crystal & symmetry & case & method & minimum optical phonon frequency ω$_{min}$ at the Γ point (imaginary modes negative) [1/cm] \\
\hline
Sc3AsS2Se4 & Cm & +0.75% uniaxial strain along [010] & rVV10 & 60.05 \\
Cs$_{2}$Rb$_{2}$OAt$_{2}$ & I4/mmm & - & PBE0 & 27.31 \\